Simulation summary

compound  symmetry  case  theory  result
In1 N3 Sc2  No. 164  -  r2SCAN  formation energy per atom -1.44 eV atom⁻¹
Ba2 Fe1 Nb1 O6  No. 38  biaxial ε_∥ = -1.6%, (001) plane  PBE  a 8.287 Å; b lattice parameter 5.615 Å; c 5.754 Å; volumetric mass density 6.443 g/cc; mean nearest-neighbour distance 2.147 Å; minimum distance from Nb to its nearest neighbors 1.965 Å